ClHSSn (R3m); rVV10; average DOS within approximately ±0.2 eV of the Fermi level 0.367 states/eV per atom; avg. Fermi velocity vF 2.446 10⁵ m/s